{"compound": "hafnon (HfSiO4)", "system": "point defect F_{O}, most stable geometry for each charge state", "method": "DFT-r2SCAN", "remark": "not checked against measurements", "lowest principal value of the defect elastic dipole, q = +1, Fermi energy at the valence-band maximum (expansion positive) [eV]": -1.3, "second-largest principal value of the elastic dipole tensor Pij at q = +1 with the Fermi level at the valence band edge (positive sign for expansion) [eV]": 1.1, "elastic dipole tensor, max. principal value (q = +1, EF at VBM, > 0 for expansion) [eV]": 4.7}
{"compound": "4H-SiC", "space_group": "P63mc", "system": "C on Si's site next to F on C's site, in its lowest form at each charge", "method": "DFT-HSE06", "remark": "not checked against measurements", "lowest principal value of the defect elastic dipole, q = +2, Fermi energy at the valence-band maximum (expansion positive) [eV]": -15.4, "second-largest principal value of the elastic dipole tensor Pij at q = +2 with the Fermi level at the valence band edge (positive sign for expansion) [eV]": -10.1, "elastic dipole tensor, max. principal value (q = +2, EF at VBM, > 0 for expansion) [eV]": 9.2}
{"compound": "beta-Ga2O3", "space_group": "C2/m", "system": "interstitial Sb, in the lowest form on its migration path", "method": "DFT-PBEsol", "remark": "a rival form or path lies close; not checked against measurements", "lowest principal value of the defect elastic dipole, q = +3, Fermi energy at the valence-band maximum (expansion positive) [eV]": 14.4, "second-largest principal value of the elastic dipole tensor Pij at q = +3 with the Fermi level at the valence band edge (positive sign for expansion) [eV]": 17.8, "elastic dipole tensor, max. principal value (q = +3, EF at VBM, > 0 for expansion) [eV]": 35.4}
{"compound": "wurtzite BeO", "space_group": "P63mc", "system": "vacancy of Be next to a vacancy of O, in its lowest form at each charge", "method": "DFT-HSE06", "remark": "not checked against measurements", "minimum principal component of the elastic dipole tensor for q = 0 (positive = expansive) [eV]": 4.6, "intermediate eigenvalue of the elastic dipole tensor in charge state 0 (positive for lattice expansion) [eV]": 8.1, "elastic dipole tensor, max. principal value (q = 0, > 0 for expansion) [eV]": 9.4}
{"compound": "bixbyite In2O3", "space_group": "Ia-3", "system": "Si on In's site, in its lowest form at each charge", "method": "DFT-r2SCAN", "remark": "not checked against measurements", "lowest principal value of the defect elastic dipole, q = +1, Fermi energy at the valence-band maximum (expansion positive) [eV]": -18.1, "second-largest principal value of the elastic dipole tensor Pij at q = +1 with the Fermi level at the valence band edge (positive sign for expansion) [eV]": -18.1, "elastic dipole tensor, max. principal value (q = +1, EF at VBM, > 0 for expansion) [eV]": -13.6}
{"compound": "ZnGaInO4", "space_group": "P2/m", "system": "point defect Sn_{Ga}, cation-ordered cell, minimum-energy defect configuration for every charge state", "method": "DFT-HSE06", "remark": "not checked against measurements", "lowest principal value of the defect elastic dipole, q = +1, Fermi energy at the valence-band maximum (expansion positive) [eV]": 6.8, "second-largest principal value of the elastic dipole tensor Pij at q = +1 with the Fermi level at the valence band edge (positive sign for expansion) [eV]": 8.2, "elastic dipole tensor, max. principal value (q = +1, EF at VBM, > 0 for expansion) [eV]": 12.7}
{"compound": "beta-Si3N4", "space_group": "P63/m", "system": "C_{Si}-Vac_{N}, most stable geometry for each charge state", "method": "DFT-r2SCAN", "remark": "not checked against measurements", "lowest principal value of the defect elastic dipole, q = +1, Fermi energy at the valence-band maximum (expansion positive) [eV]": -24.3, "second-largest principal value of the elastic dipole tensor Pij at q = +1 with the Fermi level at the valence band edge (positive sign for expansion) [eV]": -22.1, "elastic dipole tensor, max. principal value (q = +1, EF at VBM, > 0 for expansion) [eV]": -2.3}
{"compound": "hexagonal La2O3", "space_group": "P-3m1", "system": "point defect C_{i}, in the energetically most favorable arrangement on its migration route", "method": "DFT-PBEsol", "remark": "a rival form or path lies close; not checked against measurements", "lowest principal value of the defect elastic dipole, q = -2, Fermi energy at the valence-band maximum (expansion positive) [eV]": 12.5, "second-largest principal value of the elastic dipole tensor Pij at q = -2 with the Fermi level at the valence band edge (positive sign for expansion) [eV]": 17.4, "elastic dipole tensor, max. principal value (q = -2, EF at VBM, > 0 for expansion) [eV]": 17.4}
{"compound": "face-centered cubic Pt", "system": "Mg_{Pt}-Vac_{Pt}, in the energetically most favorable arrangement on its migration route", "method": "RPBE", "remark": "a rival form or path lies close; the same calculation in PBEsol missed its lab check", "lowest eigenvalue of the elastic dipole tensor (positive for lattice expansion) [eV]": -10.5, "middle principal value of the elastic dipole tensor Pij (positive = expands the crystal) [eV]": -10.2, "largest principal value of the elastic dipole tensor (positive for lattice expansion) [eV]": -10.2}
{"compound": "alpha-Al2O3", "system": "point defect As_{Al}, most stable geometry for each charge state", "method": "DD-r2SCAN", "remark": "not checked against measurements", "lowest principal value of the defect elastic dipole, q = +2, Fermi energy at the valence-band maximum (expansion positive) [eV]": -2.2, "second-largest principal value of the elastic dipole tensor Pij at q = +2 with the Fermi level at the valence band edge (positive sign for expansion) [eV]": -2.2, "elastic dipole tensor, max. principal value (q = +2, EF at VBM, > 0 for expansion) [eV]": 14.5}
{"compound": "wurtzite GaN", "space_group": "P63mc", "system": "Re on Ga's site, in its lowest form at each charge", "method": "DFT-HSE06", "remark": "not checked against measurements", "minimum principal component of the elastic dipole tensor for q = 0 (positive = expansive) [eV]": 2.4, "intermediate eigenvalue of the elastic dipole tensor in charge state 0 (positive for lattice expansion) [eV]": 6.6, "elastic dipole tensor, max. principal value (q = 0, > 0 for expansion) [eV]": 6.6}
{"compound": "monoclinic HfO2", "space_group": "P21/c", "system": "point defect H_{i}, in the energetically most favorable arrangement on its migration route", "method": "DFT-r2SCAN", "remark": "a rival form or path lies close; not checked against measurements", "lowest principal value of the defect elastic dipole, q = +1, Fermi energy at the valence-band maximum (expansion positive) [eV]": -2.2, "second-largest principal value of the elastic dipole tensor Pij at q = +1 with the Fermi level at the valence band edge (positive sign for expansion) [eV]": 0.4, "elastic dipole tensor, max. principal value (q = +1, EF at VBM, > 0 for expansion) [eV]": 5.3}
{"compound": "m-ZrO2", "system": "Si_{Zr}-Vac_{O}, most stable geometry for each charge state", "method": "DD-r2SCAN", "remark": "the supercell may bias an open shell's anisotropy; not checked against measurements", "lowest principal value of the defect elastic dipole, q = -1, Fermi energy at the valence-band maximum (expansion positive) [eV]": -2.0, "second-largest principal value of the elastic dipole tensor Pij at q = -1 with the Fermi level at the valence band edge (positive sign for expansion) [eV]": 3.8, "elastic dipole tensor, max. principal value (q = -1, EF at VBM, > 0 for expansion) [eV]": 9.3}
{"compound": "HfZrO4", "space_group": "Pc", "system": "F on O's site next to a vacancy of O, an ordered alloy, in its lowest form at each charge", "method": "DD-r2SCAN", "remark": "the supercell may bias an open shell's anisotropy; not checked against measurements", "minimum principal component of the elastic dipole tensor for q = 0 (positive = expansive) [eV]": -4.0, "intermediate eigenvalue of the elastic dipole tensor in charge state 0 (positive for lattice expansion) [eV]": 0.0, "elastic dipole tensor, max. principal value (q = 0, > 0 for expansion) [eV]": 4.3}
{"compound": "wurtzite AlN", "space_group": "P63mc", "system": "Ni on Al's site, in its lowest form at each charge", "method": "DD-r2SCAN", "remark": "not checked against measurements", "lowest principal value of the defect elastic dipole, q = -2, Fermi energy at the valence-band maximum (expansion positive) [eV]": -4.1, "second-largest principal value of the elastic dipole tensor Pij at q = -2 with the Fermi level at the valence band edge (positive sign for expansion) [eV]": 15.7, "elastic dipole tensor, max. principal value (q = -2, EF at VBM, > 0 for expansion) [eV]": 15.7}
{"compound": "khatyrkite (Al2Cu)", "system": "point defect Ge_{Cu}", "method": "DFT-r2SCAN", "remark": "not checked against measurements", "lowest eigenvalue of the elastic dipole tensor (positive for lattice expansion) [eV]": 4.3, "middle principal value of the elastic dipole tensor Pij (positive = expands the crystal) [eV]": 4.3, "largest principal value of the elastic dipole tensor (positive for lattice expansion) [eV]": 8.7}
{"compound": "c-Si", "system": "point defect Ta_{i}, most stable geometry for each charge state", "method": "DD-r2SCAN", "remark": "the spin is unsure", "lowest principal value of the defect elastic dipole, q = +1, Fermi energy at the valence-band maximum (expansion positive) [eV]": 5.4, "second-largest principal value of the elastic dipole tensor Pij at q = +1 with the Fermi level at the valence band edge (positive sign for expansion) [eV]": 5.4, "elastic dipole tensor, max. principal value (q = +1, EF at VBM, > 0 for expansion) [eV]": 5.7}
{"compound": "zinc blende ZnS", "space_group": "F-43m", "system": "Cl_{S}-Vac_{S}, in the energetically most favorable arrangement on its migration route", "method": "DFT-r2SCAN", "remark": "a rival form or path lies close; not checked against measurements", "lowest principal value of the defect elastic dipole, q = +1, Fermi energy at the valence-band maximum (expansion positive) [eV]": -8.0, "second-largest principal value of the elastic dipole tensor Pij at q = +1 with the Fermi level at the valence band edge (positive sign for expansion) [eV]": -3.4, "elastic dipole tensor, max. principal value (q = +1, EF at VBM, > 0 for expansion) [eV]": -0.5}
{"compound": "sinoite (Si2N2O)", "system": "F_{O}-O_{N}, most stable geometry for each charge state", "method": "DFT-r2SCAN", "remark": "the pair may not be bound; not checked against measurements", "lowest principal value of the defect elastic dipole, q = +2, Fermi energy at the valence-band maximum (expansion positive) [eV]": -10.0, "second-largest principal value of the elastic dipole tensor Pij at q = +2 with the Fermi level at the valence band edge (positive sign for expansion) [eV]": -5.1, "elastic dipole tensor, max. principal value (q = +2, EF at VBM, > 0 for expansion) [eV]": -1.9}
{"compound": "CuAu-type GaInAs2", "system": "Si_{In}-Vac_{Ga}, alloy with ordered site occupancies, energetically preferred defect structure taken separately for each charge", "method": "DFT-HSE06", "remark": "not checked against measurements", "minimum principal component of the elastic dipole tensor for q = 0 (positive = expansive) [eV]": -12.6, "intermediate eigenvalue of the elastic dipole tensor in charge state 0 (positive for lattice expansion) [eV]": -9.5, "elastic dipole tensor, max. principal value (q = 0, > 0 for expansion) [eV]": -4.4}
{"compound": "α-quartz GeO2", "space_group": "P3121", "system": "Hf on Ge's site, in its lowest form at each charge", "method": "DD-r2SCAN", "remark": "not checked against measurements", "minimum principal component of the elastic dipole tensor for q = 0 (positive = expansive) [eV]": 1.8, "intermediate eigenvalue of the elastic dipole tensor in charge state 0 (positive for lattice expansion) [eV]": 4.5, "elastic dipole tensor, max. principal value (q = 0, > 0 for expansion) [eV]": 7.5}
{"compound": "α-quartz SiO2", "system": "point defect Y_{Si}, most stable geometry for each charge state", "method": "HSEsol", "remark": "the supercell may bias an open shell's anisotropy; not checked against measurements", "minimum principal component of the elastic dipole tensor for q = 0 (positive = expansive) [eV]": -4.0, "intermediate eigenvalue of the elastic dipole tensor in charge state 0 (positive for lattice expansion) [eV]": 2.9, "elastic dipole tensor, max. principal value (q = 0, > 0 for expansion) [eV]": 12.7}
{"compound": "C", "space_group": "Fd-3m", "system": "Cu on C's site, in its lowest form at each charge", "method": "DFT-HSE06", "lowest principal value of the defect elastic dipole, q = -2, Fermi energy at the valence-band maximum (expansion positive) [eV]": 20.0, "second-largest principal value of the elastic dipole tensor Pij at q = -2 with the Fermi level at the valence band edge (positive sign for expansion) [eV]": 32.6, "elastic dipole tensor, max. principal value (q = -2, EF at VBM, > 0 for expansion) [eV]": 32.6}
{"compound": "zinc-blende GaAs", "space_group": "F-43m", "system": "As on Ga's site next to O on As's site, in its lowest form at each charge", "method": "DFT-HSE06", "lowest principal value of the defect elastic dipole, q = +1, Fermi energy at the valence-band maximum (expansion positive) [eV]": -14.0, "second-largest principal value of the elastic dipole tensor Pij at q = +1 with the Fermi level at the valence band edge (positive sign for expansion) [eV]": -14.0, "elastic dipole tensor, max. principal value (q = +1, EF at VBM, > 0 for expansion) [eV]": 5.8}